First-principles data

Compound  Symmetry  System  Functional  Result
vanadium thallium oxide V8TlO13  P1  -  PBE+U  lattice constant a 6.578 Å; lattice constant b 6.607 Å; lattice constant c 6.618 Å
Ti7NbN8  C2/m  -  SevenNet-l3i5 (machine-learned potential)  shear modulus (Hill average) 133.5 GPa; Young's modulus (Hill average) 348.6 GPa; Poisson's ratio (Hill average) 0.305; longitudinal speed of sound in a polycrystal 9.122 km/s; transverse speed of sound in a polycrystal 4.829 km/s; elastic Debye temperature 751.2 K
ordered MoSe0.25Te1.75  P3m1  +0.5% uniaxial strain along [1-100]  rev-vdW-DF2  calculated band gap 0.38 eV
Au2Bi2PNCl2  R3m  at 3 GPa  DFT-r2SCAN  density of states within about 0.2 eV of the Fermi level 0.281 states/eV per atom